DFT results

Within DFT (r2SCAN), Mn2PtPd5 (P4/mmm) is found to have an E_f of -0.40 eV atom⁻¹. HfNbGe2Si2 (C2) (uniaxial strain ∥ [010]: -1%) was studied in DFT-PBE, where its density of electronic states g(E) within roughly 0.2 eV on either side of the Fermi level equals 0.280 states/eV per atom, its E_strain equals 1.370 meV/atom and its uniaxial stress σ (positive in tension) equals -2.582 GPa. Within DFT-PBE, Al3PSb2 (I-4m2) is found to have an E_f of -0.26 eV atom⁻¹. SiGe (Pmm2) was studied in B3LYP, where its calculated band gap equals 1.57 eV. Measurements on Si0.5Ge0.5 (alloy, amorphous) find an optical gap of 1.43 eV (film, hydrogenated a-Si,Ge:H, about 50 at.% Ge, magnetron sputtered, Tauc plot). Al2NP (P-6m2) was studied in MACE-MPA-0+D3(BJ) (machine-learned potential) (remark: doubtful: it relaxed to a cell whose proportions differ from the given one's by over 8%; without LO-TO splitting), where its highest phonon wavenumber at q = 0 (without LO–TO splitting) equals 734 cm^-1. Within r2SCAN+D3(BJ), rock-salt LaTe is found to have a calculated band gap of 0.00 eV. When LaTe (Fm-3m) is measured, the band gap is 0 eV (NaCl type, a metal, no gap). SrRuO3 (P4/mbm) was studied in MACE-MPA-0 (machine-learned potential), where its E_f equals -1.91 eV atom⁻¹. Within PBE+U, Bi2RuFeO6 (R3) (under biaxial strain of +1% in the (0001) plane) is found to have a density of electronic states g(E) within roughly 0.2 eV on either side of the Fermi level of 0.421 states/eV per atom, a spin polarisation in the vicinity of the Fermi level of -80.79 % and a maximum site-projected spin moment of 4.087 μ_B. Within PET-OMAD-S (machine-learned potential), Sr3Hg2 (P4/mbm) is found to have a mean atomic volume of 34.8 Å^3/atom. Within HSE06@PBE, a 2D sheet of WMoSe4 (keeping the WMoS4 lattice) is found to have an EA of 3.31 eV. CaF2-type NiSi2 was studied in DFT-PBE, where its density of electronic states g(E) within roughly 0.2 eV on either side of the Fermi level equals 0.304 states/eV per atom and its mean Fermi speed equals 6.817 10⁵ m/s. MoAg (Cmmm) (under biaxial strain of -2% in the (100) plane) was studied in RPBE, where its density of electronic states g(E) within roughly 0.2 eV on either side of the Fermi level equals 0.732 states/eV per atom and its mean Fermi speed equals 5.523 10⁵ m/s.